First-principles data

RPBE molecular dynamics predicts that one impact of a neutral 66 eV Ar atom on (0001) plane of graphite (incident along the normal, on a line that passes 0.70 Å from C at the top and 0.72 Å from C at the top, slab at 0 K) (remark: not checked against measurements; the slab relaxed to another structure in this functional; one trajectory, not a mean) has a maximum penetration depth of Ar below the topmost surface atom (negative if above it) of 6.38 Å and a greatest recoil energy of any of the slab's atoms of 11.91 eV.